vdW-DF-cx gives trigonal Mo2S3Se [#156] (uniaxially strained by -3% along [0001]) a conduction-band effective mass of 0.58 m_e.
DFT (PBEsol) predicts that orthorhombic CuY2KS4 [#63] (under biaxial strain of -0.5% in the (001) plane) has a conduction-band effective mass of 0.71 m_e.